Computed values

MS0 predicts that RhPtZnCd [Pmmm, No. 47] (on the lattice of RhPtZnIn) has a density of states within about 0.2 eV of the Fermi level of 0.412 states/eV per atom. HSE06 predicts that VW [P4/nmm, No. 129] has a calculated band gap of 0.00 eV. r2SCAN gives FrRb2TaO4 [I-42m, No. 121] (+1% biaxial strain in the (001) plane) a lattice constant a of 6.896 Å, a lattice constant c of 8.102 Å, a density of 5.506 g/cm³, a mean distance to the nearest neighbour of 2.276 Å, a shortest distance from Rb to its first shell of neighbours of 2.776 Å and a longest distance from Rb to its first shell of neighbours of 2.776 Å. r2SCAN predicts that LaAl2B2 [P-3m1, No. 164] (on the lattice of LaAl2C2) has a resistivity from phonons at 300 K (in the basal plane) of 16.13 μΩ cm, a resistivity from phonons at 300 K (along c) of 17.91 μΩ cm, an electron-phonon coupling constant λ of 0.380 and an electrons' mean free path at 300 K of 8.882 nm. PBEsol predicts that InAl4P5 [I-4] has a lowest optical phonon at the zone centre (negative if imaginary) of 107.2 cm⁻¹, a mean electronic relative permittivity of 8.792, a mean lattice thermal conductivity at 300 K of 23.57 W/(m K), a lattice thermal conductivity across the c axis at 300 K of 24.11 W/(m K), a lattice thermal conductivity along the c axis at 300 K of 22.48 W/(m K) and a mean lattice thermal conductivity at 300 K with a single isotope of each element of 23.60 W/(m K). r2SCAN predicts that Nb3WO8 [Pm-3m] (+0.8% uniaxial strain along [111]) (remark: without LO-TO splitting) has a highest zone-center phonon of 551 cm-1. PBEsol+DMFT gives Tl2PdCl3Br [Amm2] (-1.6% uniaxial strain along [001]) a largest lasting moment of a d shell in the paramagnet of 0.000 μB and a largest instantaneous moment of a d shell of 0.808 μB. r2SCAN predicts that Rb4HClBr2 [P2/m, No. 10] (-3% uniaxial strain along [001]) has a volume of 36.7 Å³/atom.